Within r2SCAN+rVV10//rev-vdW-DF2, breakdown of CHCN already adsorbed on molybdenum (110) into CH* and CN* (remark: not checked against measurements) is found to have a surface reaction energy ΔE, each adsorbate in its own cell of -1.07 eV.
PF3* → PF2* + F* on Al/Ir-terminated IrAl(110) was studied in RPBE//rev-vdW-DF2 (remark: not checked against measurements), where its surface reaction energy ΔE, each adsorbate in its own cell equals -0.12 eV.
Within r2SCAN+rVV10//rev-vdW-DF2, the reaction cod* → cyclo[CH2CH2CHCHCH2CHCHCH]* + H* on Rh(211) (cod: 1,5-cyclooctadiene) (remark: not checked against measurements; the slab's lower magnetic state isn't used) is found to have a surface reaction energy ΔE, each adsorbate in its own cell of -0.50 eV.
Within RPBE//r2SCAN+rVV10, the reaction MoO2Br2 → MoO2Br* + Br* on bare Ru(0001) (1.01 nm² cell) (remark: not checked against measurements) is found to have an energy change of reaction from isolated reactants to adsorbed products of -1.99 eV.
Within RPBE//rev-vdW-DF2, the H-elimination step cyclo[CH(CH2CH3)CH2CH2CH2CH2]* → cyclo[C(CH2CH3)CH2CH2CH2CH2]* + H* on an Ir(111) slab (remark: not checked against measurements) is found to have a surface reaction energy ΔE, each adsorbate in its own cell of 0.45 eV.
Within optB88-vdW//r2SCAN+rVV10, the reaction O-[C3H9Si]* + HfCp(OMe)3 → O-Hf(C5H5)(OMe)2* + [C3H9Si]OMe (HfCp(OMe)3 = (cyclopentadienyl)trimethoxohafnium) at a full inhibitor layer of (dimethylamino)trimethylsilane (bound by SiMe3(NMe2) + H* → SiC3H9* + C2H7N; 2.8 per nm²), less one molecule per cell, on amorphous SiO2 film surface with an areal OH density of 4.1/nm² (1.45 nm² cell) (remark: not checked against measurements; one patch of a glass that a learned potential made; the separated products may be too high; the slab has a lower form) is found to have a reaction energy to the fully separated products, referenced to the separated reactants of -0.13 eV.
Within RPBE//r2SCAN+rVV10, the reaction PH2* → PH* + H* (decomposition of an adsorbed fragment; the group's H moves to a surface Ge atom that is two bonds from its site, and its P atom bonds to a surface Ge atom that is two bonds from its site) at the two atoms of one dimer (Ge-PH2 and Ge-H) on otherwise bare Si(001)-2×1 with a single-atomic-layer Ge termination (2.36 nm² cell) (remark: not checked against measurements; a state with two lone dangling bonds may have a lower, spin-polarized form) is found to have an energy of reaction of 0.73 eV.
Within RPBE//rev-vdW-DF2, CH3C(C)CH2* → CH3C(C)CH* + H* on Al/Ni-terminated NiAl(110) (remark: not checked against measurements) is found to have a surface reaction energy ΔE, each adsorbate in its own cell of 0.34 eV.